{"formula": "rhombohedral ZnRh2Sr3", "sg": "#167", "case": "substitutional lanthanum on the strontium site (LaSr), 1 in every 12 substituted", "xc": "PET-OMat-S (machine-learned potential)", "substitution energy E_sub [eV]": -0.8}
{"formula": "cubic U3As4", "sg": "#220", "case": "substitutional yttrium on the uranium site (YU), 1 in every 12 substituted", "xc": "r2SCAN meta-GGA", "substitution energy E_sub [eV]": -1.0}
{"formula": "TiAl3-type InPd3", "sg": "#139", "case": "substitutional lead on the palladium site (PbPd) (site 2 of 2), 1 in every 24 substituted", "xc": "DFT (PBEsol)", "remark": "doubtful", "substitution energy E_sub [eV]": 1.1}
{"formula": "tetragonal FeCoScSi2", "sg": "#119", "case": "substitutional osmium on the iron site (OsFe), 1 in every 5 substituted", "xc": "OFR2", "remark": "doubtful: it includes the strain energy of another functional's geometry", "substitution energy E_sub [eV]": 0.1}
{"formula": "trigonal Mo3TiS2Te6", "sg": "#156", "case": "substitutional bismuth on the tellurium site (BiTe) (site 1 of 6), 1 in every 24 substituted", "xc": "rVV10", "substitution energy E_sub [eV]": 0.8}
{"formula": "monoclinic Bi2PdCs2", "sg": "#15", "case": "substitutional barium on the cesium site (BaCs) (18-fold site), 1 in every 12 substituted", "xc": "HSE06 hybrid DFT", "substitution energy E_sub [eV]": -0.2}
{"formula": "tetragonal ZnTiN2 (zinc titanium nitride)", "sg": "#122", "case": "substitutional phosphorus on the nitrogen site (PN), 1 in every 16 substituted", "xc": "vdW-DF2", "remark": "doubtful: it includes the strain energy of another functional's geometry", "substitution energy E_sub [eV]": 2.3}
{"formula": "rhombohedral Ni3PtGeSi3", "sg": "#146", "case": "substitutional arsenic on the germanium site (AsGe), 1 in every 4 substituted", "xc": "r2SCAN meta-GGA", "substitution energy E_sub [eV]": 0.5}